Formula	Case	Functional	Remark	Result
polar orthorhombic Hf$_{0.5}$Zr$_{0.5}$O$_{2}$ (space group 29) with cation-site Mg at 3.12% and compensating O vacancies on 1.56% of the O sublattice	clamped to the polar phase's (001) plane at +2% biaxial strain, in its own lowest orientation, one quasi-random Zr16Hf15MgO63 cell	r2SCAN+rVV10	-	effective coordination number of Mg 5.1; mean bond length of Mg 2.096 Å; effective coordination number of Hf 6.6; mean bond length of Hf 2.135 Å; effective coordination number of Zr 6.5; mean bond length of Zr 2.150 Å
magnesium-doped tetragonal HfO$_{2}$ (space group P42/nmc) with Mg on 3.12% of its cation sites and compensating vacancies on 1.56% of its O sites	clamped to the polar phase's (111) plane at -1% biaxial strain, in its own lowest orientation, one quasi-random Hf31MgO63 cell	r2SCAN+rVV10	the tetragonal cell is distorted, and is tetragonal only on average	effective coordination number of Mg 4.9; mean bond length of Mg 2.056 Å; effective coordination number of Hf 6.7; mean bond length of Hf 2.131 Å; effective coordination number of O 3.4; mean bond length of O 2.131 Å
monoclinic (P21/c) HfO2 with Mg on 6.25% of the cation sites and compensating vacancies on 3.12% of the O sites	stress-free, one quasi-random Hf30Mg2O62 cell	r2SCAN+rVV10	-	effective coordination number of Mg 5.7; mean bond length of Mg 2.104 Å; effective coordination number of Hf 6.6; mean bond length of Hf 2.119 Å; effective coordination number of O 3.4; mean bond length of O 2.120 Å
polar orthorhombic (Pca21) ZrO2 with Mg on 3.12% of the cation sites and compensating vacancies on 1.56% of the O sites	(001) film at -1% biaxial strain, one quasi-random Zr31MgO63 cell	r2SCAN+rVV10	-	effective coordination number of Mg 5.6; mean bond length of Mg 2.105 Å; effective coordination number of Zr 6.7; mean bond length of Zr 2.135 Å; effective coordination number of O 3.4; mean bond length of O 2.134 Å
Mg-doped antipolar orthorhombic Pbca Hf$_{0.5}$Zr$_{0.5}$O$_{2}$ with 9.38% Mg on the cation sites and 4.69% charge-compensating O vacancies on the O sites	stress-free, one quasi-random Zr15Hf14Mg3O61 cell	r2SCAN+rVV10	-	effective coordination number of Mg 5.3; mean bond length of Mg 2.102 Å; effective coordination number of Hf 6.6; mean bond length of Hf 2.120 Å; effective coordination number of Zr 6.6; mean bond length of Zr 2.143 Å
wurtzite ZnO with Mg on 66.7% of the cation sites	(0001) film at -2% biaxial strain, one quasi-random Mg32Zn16O48 cell	r2SCAN+rVV10	-	effective coordination number of Mg 4.0; mean bond length of Mg 1.951 Å; effective coordination number of Zn 4.0; mean bond length of Zn 1.964 Å; effective coordination number of O 4.0; mean bond length of O 1.955 Å